compound & space group & system & functional & remark & formation energy from the elements [eV/atom] \\
\hline
PdNi₆Cu₃Sn₂ & P3̄m1, #164 & - & r2SCAN & - & -0.04 \\
Cu₂HfSSe₂ & C2/m, #12 & - & BEEF-vdW & - & -0.79 \\
Co₃Ge & Fm3̄m, #225 & - & HSE06 & doubtful: it includes the strain energy of another functional's geometry & -0.12 \\
Mg₂Zn₅O₇ & Imm2, #44 & Imm2 order with 48% unlike pairs & PBEsol & - & -1.83 \\
Mg₂PN₃ & Cmc2₁, #36 & - & PET-MAD-S 1.6 (machine-learned potential) & - & -1.16 \\
CsCaSbCl₆ & P312, #149 & - & r2SCAN & - & -1.87 \\
Cu4O3 & I41/amd & - & WC & doubtful: it includes the strain energy of another functional's geometry & -0.49 \\
NiZnAs & P4/nmm, #129 & - & PET-OMat-S (machine-learned potential) & - & -0.22 \\
NbIr₂Co & P4/mmm, #123 & - & SevenNet-0 (machine-learned potential) & - & -0.42 \\
ordered SnS₀.₂₅Se₀.₅Te₀.₂₅ & P4mm, #99 & - & WC & doubtful: it includes the strain energy of another functional's geometry & -0.38 \\
Ag₂SnTe₃ & Cmc2₁, #36 & - & r2SCAN & - & -0.16 \\
HfAu₈ & I4/mmm, #139 & - & HSE06 & doubtful: it includes the strain energy of another functional's geometry & -0.16 \\
Sn2HgSeTe2 & Imm2 & - & AM05 & doubtful: it includes the strain energy of another functional's geometry & -0.23 \\
LaZrNi2Ge2 & P-3m1 & - & LDA & doubtful: it includes the strain energy of another functional's geometry & -0.80 \\
LiCd2ScTe4 & I-42m & - & PET-OMAD-S (machine-learned potential) & - & -0.66 \\
PtCuAl₂ & Imm2, #44 & - & r2SCAN & - & -0.53 \\
MgIrLi₂ & I4/mmm, #139 & - & r2SCAN & - & -0.09 \\
Mo2WSe6 & C2/m & - & LDA & doubtful: it includes the strain energy of another functional's geometry & -0.40 \\
BiSeBr & P6₃mc, #186 & - & PET-OMAD-S+D3(BJ) (machine-learned potential) & - & -0.66 \\
Ni3Ag2Cu2 & C2/m & - & PBEsol & - & 0.18 \\
MnP₂ & P6/mmm, #191 & - & PBEsol & not the ground state & 0.38 \\
SnTiS₃Te & P3m1, #156 & - & HSE06 & doubtful: it includes the strain energy of another functional's geometry & -0.71 \\
YCr2Ga2 & I4/mmm & - & PBEsol & - & -0.16 \\
SrMgNiPdSi₂ & P2₁/m, #11 & - & r2SCAN & - & -0.60 \\
TiWNi₂Al₄ & Pmm2, #25 & - & PBEsol & - & -0.30 \\
LiRuBi2O6 & R3 & - & r2SCAN & not the ground state; doubtful: it includes the strain energy of another functional's geometry & -1.42 \\
W2Mo2SeTe7 & P3m1 & - & LDA & doubtful: it includes the strain energy of another functional's geometry & -0.18 \\
RbIrBiO₆ & P312, #149 & - & vdW-DF-C09 & doubtful: it includes the strain energy of another functional's geometry & -1.12 \\
NbCo₄Ti₅ & P4/mmm, #123 & - & SevenNet-0 (machine-learned potential) & doubtful: it relaxed to a cell whose proportions differ from the given one's by over 8% & -0.38 \\
YTe & P6̄m2, #187 & - & HSE06 & - & -1.50 \\
Y₃PS₂ & C2/c, #15 & - & r2SCAN & - & -2.21 \\
CO₂ & P4₂/mnm, #136 & - & RPA@r2SCAN & - & -1.38 \\